Computed values

| Compound | Case | Functional | Remark | Stable charge across the gap of bixbyite In2O3 [e] |
|---|---|---|---|---|
| V_O near the a-Al<sub>2</sub>O<sub>3</sub>/bixbyite-In<sub>2</sub>O<sub>3</sub>(001) interface | 0.1 Å into the bixbyite In2O3 from interface 2, at a site bonded to 1 Al + 2 In | r2SCAN | one site in one model; shallow levels aren't counted | 2 |